[PBEsol] Ti3Zn2N (P4132): bulk modulus B0 = 166 GPa
[r2SCAN] monoclinic Y2Hf2N3 (C2/m): bulk modulus B0 = 166 GPa
[r2SCAN] cubic Ti2Rh6B (Fm-3m): bulk modulus B0 = 251 GPa
[r2SCAN] orthorhombic MnCo2Sn3 (Cmmm): bulk modulus B0 = 98 GPa